DFT results

| formula | system | functional | remark | result |
|---|---|---|---|---|
| bare GaN(10-10) | O atom (bonded to C, and to Ga of the surface) of intact adsorbed hexafluoroacetylacetone (enol), coverage 1.01 per nm² | r²SCAN+rVV10 | at best metastable, as a reacted form is lower | O–C bond length 1.26 Å; adsorbate–substrate bond distance d(O–Ga) 1.96 Å; height h above the top non-H atom of the adsorbate-free slab 1.8 Å |
| α-cristobalite SiO2(101) with 4.9 single silanols per nm² | O atom (in C4H9O2Sb; bonded to C and Sb; accepting an H bond from O; one of 2 alike) of the adsorbed product of the step O-Sb(OEt)2* + H → O-Sb(OEt)(OCHMe)* + H2 (earlier: Sb(OEt)3 binds at O-H and loses OEt as EtOH), coverage 0.61 per nm² | r²SCAN+rVV10 | the product may have lower forms | O–C bond length 1.44 Å; O–Sb bond length 1.98 Å; H-bond distance as acceptor, measured to the H on the donor O 1.66 Å; height h above the top non-H atom of the adsorbate-free slab 1.4 Å |
| clean TiN(100) surface | O atom (in C5O5W; bonded to C, and to Ti of the surface; one of 4 alike) of the adsorbed product of the step W(CO)6 → W(CO)5* + CO*, coverage 0.86 per nm² | r²SCAN+rVV10 | the program warned about the relaxation's electronic state; the product may have lower forms | O–C bond length 1.19 Å; adsorbate–substrate bond distance d(O–Ti) 2.21 Å; height h above the top non-H atom of the adsorbate-free slab 2.1 Å |
| bare Cu(111) surface | O atom (in CO; bonded to C) of the adsorbed product of the step W(CO)6 → W(CO)5* + CO*, coverage 1.14 per nm² | r²SCAN+rVV10 | the product may have lower forms | O–C bond length 1.16 Å; height h above the top non-H atom of the adsorbate-free slab 2.6 Å |